Formula	System	Theory	Remark	Activation barrier relative to the adsorbed reactant [eV]	Reverse E_a relative to isolated adsorbed products [eV]	Transition-state energy relative to that on the clean surface, both referenced to the gas phase [eV]
the reaction Ir(Cp)* → Ir* + (Cp)* on Ir(111) precovered with 3.9 N per nm²	1.03 nm² cell	r2SCAN+rVV10//rev-vdW-DF2	the same calculation in rev-vdW-DF2 missed its lab check on clean surfaces' barriers; DFT didn't follow the whole path	1.81	0.46	0.74
dissociation step N2(a) → 2 N(a) over Mo(321) with an adlayer of 12.6 NH per nm²	in-plane cell area 1.11 nm²	optB88-vdW//rev-vdW-DF2	the same calculation in rev-vdW-DF2 missed its lab check on clean surfaces' barriers; the barrier may be too high, as the path starts above the reactants' lowest state; the layer rearranges into a higher form than its reference, and a lower one may exist	0.91	2.82	1.79